Calculated properties

| formula | space group | functional | result |
|---|---|---|---|
| Sc5Cu2 | C2/c | DFT-r2SCAN | bare intraband plasma frequency ħω_p 1.50 eV; lowest of the three principal unscreened plasma energies 1.10 eV; lowest bulk plasmon energy 12.86 eV; LSPR quality factor −ε′/ε″ (λ = 633 nm) 0.11; total solar absorptance of an opaque surface 45 %; visible light transmission (VLT) through a 10 nm film 27 % |
| ThCrB4 | Pbam | DFT-r2SCAN | bare intraband plasma frequency ħω_p 2.41 eV; lowest of the three principal unscreened plasma energies 1.72 eV; lowest bulk plasmon energy 17.81 eV; total solar absorptance of an opaque surface 53 %; visible light transmission (VLT) through a 10 nm film 28 %; width of the energy range where the principal components of Re ε differ in sign 0.00 eV |
| Ca2Ga2Al | C2/m | DFT-r2SCAN | bare intraband plasma frequency ħω_p 3.14 eV; lowest of the three principal unscreened plasma energies 2.23 eV; lowest bulk plasmon energy 12.68 eV; LSPR quality factor −ε′/ε″ (λ = 633 nm) 0.03; total solar absorptance of an opaque surface 44 %; visible light transmission (VLT) through a 10 nm film 22 % |
| Zr2TiInC | P4/mmm | DFT-r2SCAN | bare intraband plasma frequency ħω_p 2.91 eV; lowest of the three principal unscreened plasma energies 2.85 eV; lowest bulk plasmon energy 15.91 eV; total solar absorptance of an opaque surface 52 %; visible light transmission (VLT) through a 10 nm film 20 %; width of the energy range where the principal components of Re ε differ in sign 0.00 eV |
| CaAg2Ga2 | I4/mmm | DFT-r2SCAN | bare intraband plasma frequency ħω_p 6.49 eV; lowest of the three principal unscreened plasma energies 6.10 eV; lowest bulk plasmon energy 11.35 eV; LSPR quality factor −ε′/ε″ (λ = 633 nm) 0.88; total solar absorptance of an opaque surface 28 %; visible light transmission (VLT) through a 10 nm film 38 % |
| HoMgIn | P-62m | DFT-r2SCAN | bare intraband plasma frequency ħω_p 1.86 eV; lowest of the three principal unscreened plasma energies 1.52 eV; lowest bulk plasmon energy 12.30 eV; LSPR quality factor −ε′/ε″ (λ = 633 nm) 0.19; total solar absorptance of an opaque surface 40 %; visible light transmission (VLT) through a 10 nm film 19 % |
| Y3MgPd3 | Cmcm | DFT-r2SCAN | bare intraband plasma frequency ħω_p 3.35 eV; lowest of the three principal unscreened plasma energies 2.12 eV; lowest bulk plasmon energy 11.46 eV; LSPR quality factor −ε′/ε″ (λ = 633 nm) 0.66; total solar absorptance of an opaque surface 37 %; visible light transmission (VLT) through a 10 nm film 40 % |
| Sr2Au3In4Ga | P-4m2 | DFT-r2SCAN | bare intraband plasma frequency ħω_p 5.23 eV; lowest of the three principal unscreened plasma energies 4.08 eV; lowest bulk plasmon energy 10.79 eV; LSPR quality factor −ε′/ε″ (λ = 633 nm) 0.92; total solar absorptance of an opaque surface 33 %; visible light transmission (VLT) through a 10 nm film 34 % |
| Zr4Ni2N | Fd-3m | DFT-r2SCAN | bare intraband plasma frequency ħω_p 1.90 eV; lowest bulk plasmon energy 16.15 eV; total solar absorptance of an opaque surface 47 %; visible light transmission (VLT) through a 10 nm film 26 %; average imaginary part of the interband relative permittivity (800–2500 nm) 37 |
| HgSn4Se8 | R-3m | r2SCAN+rVV10 | bare intraband plasma frequency ħω_p 3.51 eV; lowest of the three principal unscreened plasma energies 2.86 eV; lowest bulk plasmon energy 1.31 eV; above-plasmon transparency window width 0.00 eV; total solar absorptance of an opaque surface 65 %; visible light transmission (VLT) through a 10 nm film 55 % |
| ScPd2Cu | P4/mmm | DFT-r2SCAN | bare intraband plasma frequency ħω_p 2.79 eV; lowest bulk plasmon energy 9.49 eV; total solar absorptance of an opaque surface 42 %; visible light transmission (VLT) through a 10 nm film 13 %; width of the energy range where the principal components of Re ε differ in sign 0.00 eV; average imaginary part of the interband relative permittivity (800–2500 nm) 25 |
| WRu2Be | Fm-3m | DFT-r2SCAN | bare intraband plasma frequency ħω_p 2.58 eV; lowest bulk plasmon energy 16.71 eV; total solar absorptance of an opaque surface 44 %; visible light transmission (VLT) through a 10 nm film 10 %; average imaginary part of the interband relative permittivity (800–2500 nm) 14 |